Calculated properties

HSE06 gives fluorine replacing oxygen complexed with nitrogen replacing oxygen in bixbyite diindium trioxide in Ia-3, #206 (charge +1, spin 1/2, about C1 symmetry, nucleus: F with 4 In at 2.28 to 2.37 Å, part of the defect, 2.72 Å from the atom with the most spin) (remark: in a test radical the isotropic part was over 25% off the all-electron value) a ¹⁹F isotropic hyperfine interaction A_iso of 38.7 MHz and an axial component b of the fluorine-19 hyperfine interaction (A∥ = a_iso + 2b) of 23.7 MHz.
PBEsol ΔSCF on r2SCAN+rVV10 geometries predicts that a surface W atom (bonded to 10 W, and to Mo and Cl of the adsorbate; 0.1 Å above the adsorbate-free surface's top heavy atom; one of 4 alike) beside the adsorbed product of the step MoCl4* → MoCl3* + Cl* (earlier: MoCl5 dissociates at its bond to Cl) on bare W(110) (coverage 0.88 per nm²) (remark: its lab check passed, but had no case like this; the product may have lower forms) has a BE(W 4f7/2) relative to the Fermi edge with single-line experimental calibration of 31.34 eV and a W 4f7/2 chemical shift referenced to the substrate's own W 4f7/2 line of -0.05 eV.
r2SCAN with spin–orbit coupling + Boltzmann transport with a constant mean free path gives Ca5Pd6Ge6 in Im-3m, #229 (r2SCAN structure) (remark: not checked against measurements) an orbital magnetoresistance with the field perpendicular to the current (three-axis average, field × mean free path = 100 T nm) of 2.2 %, an orbital magnetoresistance with the field perpendicular to the current (three-axis average, field × mean free path = 1000 T nm) of 57 %, an orbital LMR at B × MFP = 100 T nm (mean of three axes) of 0.97 % and an orbital LMR at B × MFP = 1000 T nm (mean of three axes) of 12 %.
HSE06 ΔSCF on r2SCAN+rVV10 geometries predicts that an N atom (in C10H29N4Ta; bonded to 2 C and Ta) of reacted Ta(NtBu)(NMe2)3 (turned into C10H29N4Ta (with H2 from the slab, on O)) on OH-terminated α-cristobalite SiO2(101) bearing 4.9 single Si–OH groups per square nanometer (coverage 0.61 per nm²) (remark: not checked against measurements; other products may be lower) has a core-level N 1s binding-energy shift (relative to N bonded to 2 C and Ta in gaseous Ta(NtBu)(NMe2)3) of 0.82 eV.
CCSD(T)//ωB97X-D3(BJ) predicts that the SiFClBr + Br⁺ + 2e⁻ channel in the electron ionization of gas-phase SiFClBr2 (remark: not checked against measurements) has an E_th (thermochemical, 0 K) of 15.65 eV.
harmonic transition-state theory on rev-vdW-DF2 predicts that the reaction RhCp(CO)2* → Rh(cyclo[CCHCHCHCH])(CO)2* + H* on Rh(111) precovered with 3.8 NH per nm² (1.57 nm² cell) (remark: this method missed its lab check on clean surfaces' barriers; may be too fast, as any rise to the separated fragments isn't counted) has a log10 of the forward rate constant in s⁻¹ at 200 °C of 7.0, a log10 of the forward rate constant in s⁻¹ at 300 °C of 8.0, a log10 of the forward rate constant in s⁻¹ at 400 °C of 8.7 and a log10 γ (reaction probability per gas-phase collision with the surface, no blocking by the layer, 300 °C) of 0.0.
RPBE on rescaled rev-vdW-DF2 geometries predicts that Ti in place of one Si atom in the top plane of the Si-terminated NbSi2(10-12) surface (remark: the same calculation in rev-vdW-DF2 missed its lab check on pure metals) has a substitution energy of Ti for Si relative to bulk Ti and bulk Si of 1.19 eV and an energy of the impurity at this site relative to the same kind of site 4.1 Å deep (negative means more stable here) of 0.20 eV.
CCSD(T)//ωB97X-D3(BJ) gives gaseous SiF(NCO) (name: fluoro(isocyanato)silicon) (remark: not checked against measurements) an ionisation energy (vertical) of 10.32 eV, an adiabatic ionization energy of 9.83 eV, a vertical first electron affinity of 0.55 eV, an electron affinity (adiabatic) of 0.79 eV and a vertical detachment energy (VDE) of the anion of 1.02 eV.
rev-vdW-DF2//r2SCAN+rVV10 predicts that the reaction Ru(tmm)(CO)3 → C7H5O3Ru* + H* (by C-H scission; Ru(tmm)(CO)3 = tricarbonyl(trimethylenemethane)ruthenium) at a full inhibitor layer of pentanenitrile (bound by BuCN → C5H8N* + ½ H2; 2.5 per nm²) on pristine Ru(0001) (1.57 nm² cell) (remark: not checked against measurements) has a saddle-point energy relative to the isolated reactants of 0.60 eV, a reaction barrier from the adsorbed state of 1.21 eV, a ΔE‡ shift of the TS level by the inhibitor (inhibited − uninhibited, best site on each) of 3.64 eV and a reaction energy from the separated reactants to the adsorbed products of 0.22 eV.
r²SCAN gives an O atom (bonded to 1 In and 3 Zn; 3.05 Å from the defect) at an O vacancy holding one H (charge +1; as H on metal; the missing O was bonded to 1 In and 3 Zn; nearest metals Zn at 1.6 Å, Zn at 2.3 Å, In at 2.3 Å, Zn at 2.9 Å and Zn at 3.6 Å) in In-Zn-O in the amorphous phase (In:Zn at. ratio 1:2) (remark: such values missed their lab check; a learned potential made the glass; includes a lasting rearrangement of the glass) a ¹⁷O quadrupole coupling constant (C_Q) of -2.21 MHz and an electric-field-gradient (EFG) asymmetry η of 0.49.
HSE06 on r2SCAN geometries gives a Zn atom (neighbours O at 1.95, 2.01, 2.04 and 2.05 Å; nearest metal Zn at 2.78 Å; 2.26 Å from the defect) at an O vacancy holding one H (charge 0; as H on metal; the missing O was bonded to 1 In and 2 Zn; nearest metals In at 1.7 Å, Zn at 2.2 Å, Zn at 2.5 Å, Zn at 2.6 Å and Zn at 3.1 Å) in In-Zn-O in the amorphous phase (In:Zn at. ratio 1:5) (remark: a learned potential made the glass; this form is never the stable one in HSE06) a local s spin magnetization inside the PAW sphere of -0.001 electrons, a n_p↑ − n_p↓ within the atomic PAW sphere of -0.001 electrons and a d-orbital spin population in the atom's PAW sphere of 0.001 electrons.
optB88-vdW on rev-vdW-DF2 geometries gives an ordered monolayer of the phosphonic acid C2H7O3P (R-PO(OH)2 → RPO3H* + ½ H2, R = ethyl) on clean molybdenum (110) surface (4.77 molecules per nm², 1 per cell) (remark: this kind of calculation missed its lab check; such changes were mostly too negative; noisy by about 0.05 eV) a work function shift relative to the uncoated surface of -2.73 eV.